At the RPBE level, cobalt diffusion along the (11-21)[1-100] symmetric tilt grain boundary in hexagonal close-packed ruthenium (remark: the same calculation in r2SCAN missed its lab check) shows a solute segregation energy from the preferred site in bulk ruthenium (negative for binding) of -0.24 eV.
According to DFT-PBEsol, Cu diffusion along the coincidence interface of Ru(0001) with N-terminated WC-type TaN(0001) (domain-matched at 16:13 surface unit cells, 13.9° twist, TaN carrying strains of 2.2% and 2.2%) (remark: the same calculation in r2SCAN missed its lab check; an idealized interface; not relaxed in its magnetic state) has a solute segregation energy from the preferred site in bulk ruthenium (negative for binding) of -0.86 eV.
According to DFT-PBEsol, S diffusion along the coincidence interface of Ru(0001) with Si-terminated 3C-SiC(111) (domain-matched at 4:3 surface unit cells, 30° twist, SiC carrying strains of 1.4% and 1.4%) (remark: the same calculation in r2SCAN missed its lab check; an idealized interface) has a solute segregation energy from the preferred site in bulk ruthenium (negative for binding) of -1.16 eV.